Calculated properties

Formula	Symmetry	System	Functional	Remark	Result
La2NSeF	C2/m, #12	-	PET-MAD-S 1.6 (machine-learned potential)	-	mean atomic volume 22.2 Å³ per atom
Ag2InGaSe2Te2	C2, #5	(100)-oriented surface, film thickness 15.6 Å	PBEsol	-	E_surf 0.53 J/m2
MgLa2Rh4Si3	P-4m2, #115	neutral Si-site vacancy (5-fold site), 30-atom host supercell	PBEsol	-	DOS within ~0.4 eV of E_F 0.554 states/eV per atom
Y6N5F	C2/m, #12	(010)-oriented surface, film thickness 5.2 Å	r²SCAN	-	E_surf 2.97 J/m2
Ti2WCuAl8	Amm2, #38	Ga atom occupying an Al lattice site (next to 8 Al, 1 Cu, 2 Ti and 1 W), 1/24 substitution	SevenNet-l3i5 (machine-learned potential)	-	substitution energy E_sub 0.06 eV
BaLaSb	I4/mmm	Sn substituting for Sb, 1 in 10	HSE06	-	DOS within ~0.4 eV of E_F 0.841 states/eV per atom
double perovskite Ba2CaTeO6	-	(110)-oriented surface, film thickness 11.8 Å	BLYP	doubtful: it includes the strain energy of another functional's geometry	E_surf 0.98 J/m2
YRhGe	Pnma, #62	(110)-oriented surface, film thickness 9.1 Å	LDA	doubtful: the cells may differ in a second way, such as a distortion that only some of them made, so their differences needn't come from the stated change	DOS within ~0.2 eV of E_F 0.753 states/eV per atom
Mn2SCl2	C2/m, #12	neutral Mn-site vacancy, 30-atom host supercell	OFR2	-	total spin moment m_s of the cell 3 μB; maximum atom-resolved spin moment 4.358 μB
ZnHfN2	I-42d, #122	-	MACE-MPA-0 (machine-learned potential)	-	lowest q = 0 optical phonon frequency ν_opt (minus sign if imaginary) 100.7 cm-1
SnSi5C2Ge4	P3m1, #156	neutral Ge-site vacancy (site 3 of 4), 36-atom host supercell	r2SCAN+SOC	-	DOS within ~0.4 eV of E_F 0.180 states/eV per atom
Ti3Ni	-	slab model of the (001) surface, thickness ≈ 8 Å, Cu substituted for the outermost Ni	HSE06	-	DOS within ~0.2 eV of E_F 0.883 states/eV per atom
Ag2GeTe3	Cc, #9	Ga atom occupying a Ge lattice site, 1/6 substitution	PBEsol	-	substitution energy E_sub -0.69 eV
Y2Cu4GaAl3	P-4m2, #115	-	r²SCAN	-	unit-cell edge length a 4.122 Å; lattice constant c 10.02 Å
ZrAuGa	P63mc	(11-20) surface, 8.7 Å film	AM05	-	DOS within ~0.2 eV of E_F 0.821 states/eV per atom
rhombohedral BaBiO3	-	Se atom occupying a Bi lattice site (site 2 of 2), 1/6 substitution	r²SCAN	-	substitution energy E_sub 1.30 eV